Calculated properties

MgAg2SiSSe3 [Cm] was studied in N12-SX, where its computed band gap equals 2.00 eV.

The (010) face of Sr2ZnNBi [P21/m, monoclinic] (6.3 Å thick film) was studied in r²SCAN, where its computed band gap equals 0.82 eV.